Calculated properties

When the (010) surface of marcasite-type OsP2 (Pnnm) (11.8 Å film) is calculated with DFT (PBEsol), the valence band maximum below the vacuum level is 5.39 eV.